Simulation summary

GeSi3 in P-4m2, shear strain of +1.5% between the [100] and [001] directions; HSE06; calculated smallest direct gap 1.193 eV